{"formula": "SnGe7", "sg": "No. 6", "case": "neutral missing Ge atom (site 9 of 14), 32-atom cell", "xc": "DFT-r2SCAN", "remark": "doubtful: a label or description may not fit the structure that was computed", "average nearest-neighbor outward relaxation at the defect site [angstrom]": -0.590, "maximum host-atom displacement [angstrom]": 2.273}
{"formula": "Ti2Ru3Ga", "sg": "P-3m1", "case": "neutral Ti-on-Ga antisite, 36-atom cell", "xc": "DFT-r2SCAN", "remark": "doubtful: the result may have an error that comes from the set-up or the analysis", "average nearest-neighbor outward relaxation at the defect site [angstrom]": 0.008}
{"formula": "MgSc2Au4In", "case": "(11-20) film, about 12 Å thick ({110} on the underlying cubic axes)", "xc": "DFT-HSE06", "calculated band gap E_g [eV]": 0.00}
{"formula": "Ba3V2O8", "sg": "R-3m", "case": "H substituting for O (5-fold site), 1 in 16", "xc": "DFT-r2SCAN", "net spin magnetization integrated over the cell [μ_B]": 1, "largest local spin magnetic moment μ_spin [μ_B]": 0.665}
{"formula": "In3GaN2As2", "sg": "No. 38", "case": "neutral missing In atom (site 1 of 2), 32-atom cell", "xc": "DFT (LDA)", "near-Fermi-level density of states (DOS, window half-width ≈ 0.4 eV) [states/eV per atom]": 0.295}
{"formula": "CrPt6Au", "sg": "No. 123", "case": "Ga-for-Pt substitution (next to 4 Au and 8 Pt), 1 in 24", "xc": "r2SCAN+rVV10", "remark": "doubtful", "net spin magnetization integrated over the cell [μ_B]": 10.43}
{"formula": "TeSe2", "sg": "C2", "case": "sheet, 2 layers", "xc": "r2SCAN+D3(BJ)", "calculated minimum vertical band gap [eV]": 1.724}
{"formula": "η-Mn3N2", "sg": "I4/mmm", "case": "As substituting for Mn (5-fold site), 1 in 24", "xc": "DFT-PBEsol", "near-Fermi-level density of states (DOS, window half-width ≈ 0.4 eV) [states/eV per atom]": 0.634, "spin polarization around the Fermi energy [%]": -3.65, "net spin magnetization integrated over the cell [μ_B]": 0.395, "largest local spin magnetic moment μ_spin [μ_B]": 2.714}